DFT results

* Ga₂Al₂P₃As (space group P3m1, no. 156), neutral vacancy on the Al sublattice (next to 4 P), 32 atoms per supercell: r2SCAN+D3(BJ) (remark: doubtful: the moment doesn't fit the electron count, so bands are partly filled on this k-mesh) calculated widest gap near the Fermi level 1.323 eV, calculated gap between filled and empty levels 0.000 eV